Simulation summary

1. MgPd$_4$Zn$_2$Sn (space group P4/mmm): DFT (r2SCAN) nearest-neighbour Mg–Pd distance 2.71 Å, nearest-neighbour Pd–Sn distance 2.71 Å, nearest-neighbour Pd–Zn distance 2.71 Å
2. BaNi$_3$Si$_2$ (space group P6$_3$/mmc): DFT (r2SCAN) spectral extent of optical hyperbolicity 0.00 eV, interband ε$_2$ averaged over 800–2500 nm 20
3. Li$_7$OF$_5$ (space group Cmcm): r2SCAN shifted to the HSE06 gap direct absorption onset at α = 1 μm⁻¹ 7.46 eV, computed absorption threshold measured from the band-gap energy 1.18 eV, direct absorption onset at α = 10 μm⁻¹ 7.90 eV, α$_{direct}$ at λ = 589 nm 0.00 per μm, ideal solar cell efficiency for a 0.5 μm thick absorber with direct absorption only 0.0 %
4. LiBa2CuAs2 (space group P-6m2): r2SCAN+rVV10 hull distance 18 meV/atom, cohesion energy 3.75 eV atom⁻¹, ρ 5.34 g/cm³
5. MgCu2-type BaPd$_2$: DFT (r2SCAN) (remark: metallic, and in good metals electrons carry most of the heat) electronic thermal conductivity from the Wiedemann–Franz law at 300 K 20 W m⁻¹ K⁻¹, bulk/shear modulus ratio 3.11, v$_l$ 3.59 km s⁻¹, shear wave velocity 1.71 km s⁻¹, mean sound velocity v$_m$ 1.92 km s⁻¹, Θ$_D$ 206 K, minimum lattice contribution to the thermal conductivity 0.51 W m⁻¹ K⁻¹
6. Mg$_5$Au$_2$In$_4$ (space group Pbam): DFT (r2SCAN) mean Bader basin volume V$_{Bader}$ of Mg 6.9 Å3, mean Bader basin volume V$_{Bader}$ of Au 32.9 Å3, mean Bader basin volume V$_{Bader}$ of In 32.9 Å3
7. C10H7FN2O2 (space group P21): r2SCAN+rVV10 pressure coefficient of the band gap dE_g/dP -71.5 meV/GPa, computed slope of E$_g$ versus the natural logarithm of volume 1.03 eV, computed volume deformation potential of the minimum direct band gap 0.88 eV, bulk modulus (K) 14.5 GPa
8. Ca$_2$PdSi (space group P2$_1$/m): DFT (r2SCAN) partial DOS of Ca 3d states at E$_F$ per eV and Ca atom 0.17, partial DOS of Pd 4d states at E$_F$ per eV and Pd atom 0.14, partial DOS of Si 3p states at E$_F$ per eV and Si atom 0.42